* AgFeCrF7 (space group Cc, monoclinic): r²SCAN+rVV10 largest site-resolved magnetic moment 3.94 Bohr magnetons, magnetic polarization J 0.00 T, ferromagnetic stabilization energy relative to the lowest competing magnetic order -67 meV per magnetic atom
* Co4NiRh (space group Amm2): r2SCAN meta-GGA largest site-resolved magnetic moment 2.00 Bohr magnetons, magnetic polarization J 1.52 T, Fermi-level spin polarization magnitude 70 %, ferromagnetic stabilization energy relative to the lowest competing magnetic order 139 meV per magnetic atom